Calculated properties

- K2PdSe2 (Immm): r²SCAN electronic permittivity 5.92
- Ag2SeI6 (C2/m): r²SCAN electronic permittivity 9.51
- CsLaO2 (R-3m): r²SCAN electronic permittivity 3.80, lowest optical vibration 44 cm⁻¹, top vibration frequency 450 cm⁻¹
- CsSeCN (Pnma): r²SCAN electronic permittivity 2.96